{"compound": "Ti2NbSn", "space_group": "Ama2", "method": "r2SCAN+D3(BJ)", "formation energy [eV/atom]": -0.3}
{"compound": "MgZn2Cd3SeSTe4", "space_group": "#8", "method": "r2SCAN", "formation energy [eV/atom]": -0.7}